DFT results

Formula & Case & Functional & Remark & Result \\
\hline
m-hafnium dioxide & complex of Ti substituting for Hf and an O-site vacancy, charge 0, spin 1, on the O site with 3 Hf at a mean 2.08 Å, about C1 symmetry, nucleus: Ti with 6 O at 2.04 to 2.26 Å, part of the defect and with the most spin & DFT-HSE06 & transition-metal guests' couplings missed their lab check; much of the isotropic part may be the PAW potential's error; the orbital term is left out, and may be large & principal ⁴⁷Ti hyperfine value (smallest in size) -1.83 MHz; principal ⁴⁷Ti hyperfine value (middle in size) 7.69 MHz; principal ⁴⁷Ti hyperfine value (largest in size) 28.9 MHz; core-polarization part of the isotropic ⁴⁷Ti hyperfine coupling 36.1 MHz \\
an isolated pair of neutral Be and Fe atoms & lowest electronic state found, relative to the separate atoms & scalar-relativistic r2SCAN & not checked against measurements & interaction energy (0.35 Å apart) 617.9 eV; interaction energy (0.4 Å apart) 437.8 eV; interaction energy (0.45 Å apart) 320.6 eV; interaction energy (0.5 Å apart) 239.8 eV; interaction energy (0.6 Å apart) 136.4 eV; interaction energy (0.7 Å apart) 77.41 eV \\